Calculated properties

hexagonal YRu3Si2 (space group P6/mmm, #191) by DFT (PBEsol) → density of states within about 0.4 eV of the Fermi level 0.815 states/eV per atom
tetragonal YCo2Ge2 (space group I4/mmm, #139) by DFT (PBEsol) (remark: doubtful: the average over energy may be far from the value at the Fermi level itself, and can even change the other way) → density of states within about 0.4 eV of the Fermi level 0.679 states/eV per atom
trigonal Pt4NiSi5 (space group P3m1, #156), Al substituting for Si (AlSi) (site 2 of 5), with 20% aluminum by LAK → density of states within about 0.4 eV of the Fermi level 0.340 states/eV per atom
TaW3S7Se (space group P3m1) by rev-vdW-DF2 → density of states within about 0.4 eV of the Fermi level 0.178 states/eV per atom
trigonal AuInTe2 (space group P3m1, #156), Zr substituting for In (ZrIn), sublattice concentration 1/9 by DFT (PBEsol) → density of states within about 0.4 eV of the Fermi level 0.288 states/eV per atom
orthorhombic SrPdCdGa2 (space group Cmme, #67) by DFT (PBEsol) → density of states within about 0.4 eV of the Fermi level 0.510 states/eV per atom
Hf3Zr2N5 (space group C2/m), O substituting for N (site 3 of 3), 10% O by PW91 → density of states within about 0.4 eV of the Fermi level 0.315 states/eV per atom
Ta2NbGe6 (space group C222) by PW91 → density of states within about 0.4 eV of the Fermi level 0.344 states/eV per atom
B1 HfN, S substituting for N (SN), sublattice concentration 1/16 by WC → density of states within about 0.4 eV of the Fermi level 0.288 states/eV per atom
hexagonal Cu2SnBi (space group P-6m2, #187), Cd substituting for Sn (CdSn), sublattice concentration 1/8 by AM05 → density of states within about 0.4 eV of the Fermi level 0.399 states/eV per atom
trigonal GeSi2C2Sn (space group P3m1, #156), Ga substituting for Ge (GaGe), sublattice concentration 1/4 by WC → density of states within about 0.4 eV of the Fermi level 0.128 states/eV per atom
monoclinic Hf3CN2 (space group C2/m, #12), neutral Hf vacancy (VHf) (site 1 of 2), cell size N_atoms = 30 by r2SCAN meta-GGA → density of states within about 0.4 eV of the Fermi level 0.199 states/eV per atom
orthorhombic HfTiN2 (space group Pmmn, #59), vanadium substituting for Ti, sublattice concentration 1/8 by r2SCAN meta-GGA → density of states within about 0.4 eV of the Fermi level 0.355 states/eV per atom
rammelsbergite (NiAs2) (space group Pnnm), Al substituting for Ni, 12.5% Al by DFT (PBE) → density of states within about 0.4 eV of the Fermi level 0.359 states/eV per atom
tetragonal LaPdGa3 (space group I-4m2, #119), neutral Ga vacancy (VGa) (5-fold site), cell size N_atoms = 25 by DFT (PBE) → density of states within about 0.4 eV of the Fermi level 0.528 states/eV per atom
rhombohedral Bi3Se4 (space group R-3m, #166) by PBE+D3(BJ) (remark: doubtful) → density of states within about 0.4 eV of the Fermi level 0.351 states/eV per atom